Ag₅Al₇ in Pmm2, no. 25
functional: r2SCAN meta-GGA
plasma frequency: 5.80 eV
rms Fermi velocity: 8.06 ×10⁵ m/s
resistivity times mean free path: 12.8 ×10⁻¹⁶ Ω m²
lowest plasma frequency: 5.54 eV
highest plasma frequency: 6.14 eV
resistivity times mean free path along best axis: 11.2 ×10⁻¹⁶ Ω m²